Computed values

GaEuSiH (P3m1) | DFT (r2SCAN) | particle elongation (Gibbs–Wulff construction): 1 | flatness of the equilibrium crystal shape: 1.18 | ⟨γ⟩_Wulff: 0.95 J m-2 | 5 nm particle formation energy: -0.419 eV/atom | Wulff crystal sphericity: 0.95 | area fraction of {0001} facets in the Wulff shape: 17 %
AlCa3P3 (Pnma) | hybrid DFT (HSE06) | calculated band-gap energy: 1.54 eV
Sc4Ru7Ge6 (Im-3m), (110) surface | DFT (r2SCAN) | surface formation energy: 1.73 J m-2
PbLi2Cl6 (P312) | r2SCAN+rVV10 | D_calc: 3.58 g cm⁻³ | decomposition energy (negative if stable): 44 meV/atom | cohesive energy: 3.01 eV/atom
AlGaFe3B3 (Cmcm) | DFT (r2SCAN) | D_calc: 6.29 g cm⁻³ | decomposition energy (negative if stable): 64 meV/atom | cohesive energy: 5.07 eV/atom | total DOS at the Fermi energy: 0.20 per eV per atom
cubic LaH3 | r2SCAN+rVV10 | D_calc: 5.50 g cm⁻³ | decomposition energy (negative if stable): -32 meV/atom | cohesive energy: 3.51 eV/atom [measured: density = 5.28 g/cm³ (fcc)]
U2RhGa8 (P4/mmm) | DFT (r2SCAN) | D_calc: 9.26 g cm⁻³ | decomposition energy (negative if stable): -3 meV/atom | cohesive energy: 4.05 eV/atom | total DOS at the Fermi energy: 0.40 per eV per atom
Ba2ZnAsN (P4/mmm), (100) surface | r2SCAN+rVV10 | work function: 2.41 eV
ZnTe alloyed with 45% CdTe, co-doped with 10^20.7 cm⁻³ Li and 10^19.5 cm⁻³ S and grown at 1000 °C with an anion share of 1 | r2SCAN | base-10 logarithm of the hole concentration per cm³: 20.43 | log₁₀(compensating charge density/cm⁻³): 19.48 | log10 of the solubility limit in cm⁻³: 21.00 | dopant supersaturation: -0.0614 eV
ZnO:Li (N_Li = 10^18 cm⁻³, T_growth = 1100 °C, anion share = 0.8) | r2SCAN | 300 K Fermi level: 0.177 eV | acceptor transition level relative to the VBM: 0.234 eV | log₁₀(compensating charge density/cm⁻³): 13.09 | dopant supersaturation: -1.14 eV
BaUO4 (P21/c), (11-1) surface | r2SCAN+rVV10 | ionisation energy: 5.76 eV
PbSO4 (I41/a) | DFT (r2SCAN) | self-trapping energy of the hole polaron: 0.70 eV | separation between the STH level and the top of the valence band: 2.15 eV